Simulation summary

Q: What does PET-OMat-S (machine-learned potential) give for Pt2Ni3Cu5 in C2/m?
A: The E_f is -0.09 eV atom⁻¹.

Q: What does vdW-DF-cx give for Al4PbSi in R3m?
A: The E_f is 0.26 eV atom⁻¹.

Q: What does DFT (r2SCAN) give for NbTaAl6 in Cmmm?
A: The E_f is -0.43 eV atom⁻¹.

Q: What does RPBE give for BiSbO2Se2 in Cmmm (remark: doubtful: it includes the strain energy of another functional's geometry)?
A: The E_f is -0.37 eV atom⁻¹.

Task: estimate the PET-OMat-S (machine-learned potential) result for CoNi4Si10 in Immm.
Answer: E_f -0.39 eV atom⁻¹

Q: What does DFT-PBEsol give for Pt5InAs in P4/mmm?
A: The E_f is -0.35 eV atom⁻¹.

Task: estimate the DFT-PBEsol result for Pb2ZrTiO6 in P4/mmm.
Answer: E_f -2.41 eV atom⁻¹

Q: What does PBEsol+D3(BJ) give for InGaS2 in P-6m2?
A: The E_f is -0.65 eV atom⁻¹.

Q: What does PBE+D3 give for LiAg2Sn in P42/mmc (remark: doubtful: it includes the strain energy of another functional's geometry)?
A: The E_f is -0.12 eV atom⁻¹.

Q: What does LAK give for HfWO5 in I4mm (remark: doubtful: it includes the strain energy of another functional's geometry)?
A: The E_f is -2.87 eV atom⁻¹.

Task: estimate the RPBE result for rock salt SnSe in Fm-3m (remark: doubtful: it includes the strain energy of another functional's geometry).
Answer: E_f -0.35 eV atom⁻¹
In experiments on SnSe (Pnma), the formation enthalpy is -88.7 kJ/mol (298.15 K).

Task: estimate the DFT-PBEsol result for YPb3 in Pm-3m.
Answer: E_f -0.37 eV atom⁻¹
Experiment gives YPb3 (Pm-3m) a formation enthalpy of -112.1 kJ/mol (direct isoperibol calorimetry).

Task: estimate the DFT-PBE result for Mn6PbGeC2 in P4/mmm.
Answer: E_f 0.04 eV atom⁻¹

Task: estimate the MS2 result for Ca3GeN in Pm-3m.
Answer: E_f -0.74 eV atom⁻¹

Q: What does r²SCAN+D3(BJ) give for KBH8O7 in P-1 (remark: doubtful: it includes the strain energy of another functional's geometry)?
A: The E_f is -1.31 eV atom⁻¹.

Q: What does DFT-PBE give for Ca3Co2Ge3 in Cmcm?
A: The E_f is -0.47 eV atom⁻¹.

Q: What does PET-OMat-S (machine-learned potential) give for Ti4MoCN4 in R3m?
A: The E_f is -1.37 eV atom⁻¹.

Task: estimate the DFT-PBEsol result for Li2NbOsO6 in R-3.
Answer: E_f -1.99 eV atom⁻¹

Task: estimate the DFT-PBEsol result for KLiH2Se2 in P-4m2.
Answer: E_f -0.53 eV atom⁻¹

Q: What does PET-OMat-S (machine-learned potential) give for ZrHf3N4 in C2/m?
A: The E_f is -1.82 eV atom⁻¹.

Q: What does DFT-PBEsol give for Ga7AlSb8 in Pmm2?
A: The E_f is -0.11 eV atom⁻¹.

Q: What does DFT (LDA) give for TiV2NbO8 in Pm (remark: doubtful: it includes the strain energy of another functional's geometry)?
A: The E_f is -2.89 eV atom⁻¹.

Task: estimate the DFT-PBE result for Tb3CoPd2Al3 in Imm2.
Answer: E_f -0.67 eV atom⁻¹

Q: What does MACE-MPA-0 (machine-learned potential) give for HfPd5 in F-43m?
A: The E_f is -0.38 eV atom⁻¹.

Q: What does DFT-PBEsol give for HgZnSSe in P3m1?
A: The E_f is -0.43 eV atom⁻¹.

Task: estimate the DFT-PBE result for ScPb2NbO6 in Pmm2.
Answer: E_f -2.29 eV atom⁻¹

Q: What does MACE-MPA-0 (machine-learned potential) give for SrCaPbTiO6 in I-4?
A: The E_f is -2.54 eV atom⁻¹.

Q: What does DFT-PBE give for VSi3C4 in P3m1 (remark: doubtful: it includes the strain energy of another functional's geometry)?
A: The E_f is -0.12 eV atom⁻¹.

Q: What does DFT-PBE give for GeV2C2Sn in P3m1?
A: The E_f is 0.48 eV atom⁻¹.

Task: estimate the DFT-PBEsol result for LuYAg6 in R-3m.
Answer: E_f -0.23 eV atom⁻¹

Task: estimate the MACE-MPA-0 (machine-learned potential) result for Ge2Sb2Se2Te3 in Cm.
Answer: E_f -0.13 eV atom⁻¹

Task: estimate the DFT-PBEsol result for Mg4SSeTe2 in P3m1.
Answer: E_f -1.03 eV atom⁻¹